According to DD-PBE0 on HSE06 geometries, the F(C)–Va(Si) complex in 4H-SiC (4H polytype, charge +2, spin 3/2, on the hexagonal site of Si and the quasi-cubic site of C, about Cs symmetry, nucleus: Si with 4 C at 1.84 to 1.89 Å, 1.84 Å from the atom with the most spin) (remark: a state with opposed spins is lower; not HSE06's ground state; the isotropic part lacks core polarization) has a ²⁹Si Fermi contact term of 10.9 MHz and a ²⁹Si dipolar hyperfine coupling T (A∥ = a_iso + 2T) of 0.24 MHz.
At the HSE level, an Au(Si) center in diamond cubic Si (charge 0, spin 1/2, about C1 symmetry, nucleus: Si with 3 Si at 2.30 to 2.36 Å and 1 Au at 2.38 Å, 3.95 Å from the atom with the most spin) (remark: not the lowest state that a search found; the ground state is unsure; rough, as it's sensitive to the k-mesh; the isotropic part lacks core polarization) shows a ²⁹Si Fermi contact term of -14.7 MHz and a ²⁹Si dipolar hyperfine coupling T (A∥ = a_iso + 2T) of -6.49 MHz.
According to PBEsol on HSE06 geometries, the Ge(Si)–Fᵢ complex in alpha-quartz SiO₂ (P3₂21) (charge 0, spin 1/2, about C1 symmetry, nucleus: Si with 4 O at 1.60 to 1.63 Å, 2.93 Å from the atom with the most spin) (remark: HSE06, which gave the structure, may spread the hole too far; the isotropic part lacks core polarization) has a ²⁹Si Fermi contact term of 1.09 MHz and a ²⁹Si dipolar hyperfine coupling T (A∥ = a_iso + 2T) of -0.68 MHz.